First-principles data

When a shorted capacitor of tetragonal (P4mm) PbTiO3 (001) between RuO2-ended SrRuO3(001) electrodes (17 cation planes thick, ending in PbO, cubic perovskite SrRuO3 strained to fit the film, abrupt single-domain model, with Ca in place of all the outermost cations at its top interface, polarized away from the top interface, at the interface that the polarization points toward) is calculated with r2SCAN+rVV10 (remark: not checked against measurements), the areal density of contacts from the film's Pb to the electrode's Sr is 6.6 per nm², the shortest length of contacts from the film's Pb to the electrode's Sr is 3.89 Å and the mean length of contacts from the film's Pb to the electrode's Sr is 3.89 Å.